Simulation summary

Within DFT-PBE, trigonal AlGa$_2$N$_4$Sc (P3m1, #156) is found to have a volume of 12.2 Å^3/atom.
Within MACE-MPA-0 (machine-learned potential), rhombohedral Li$_4$Mg$_2$PbSn (R$\bar{3}$m, #166) (+3% uniaxial strain along [0001], other dimensions held) is found to have a strain energy of 3.535 meV/atom and a uniaxial stress σ (positive in tension) of 1.879 GPa.
Within PW91, orthorhombic AuIn$_4$ (Ccce, #68) is found to have a theoretical bandgap of 0.00 eV.
tetragonal O$_4$SiW (I$\bar{4}$m2, #119) was studied in MACE-MPA-0 (machine-learned potential) (remark: without LO-TO splitting), where its highest phonon wavenumber at q = 0 (without LO–TO splitting) equals 737 1/cm.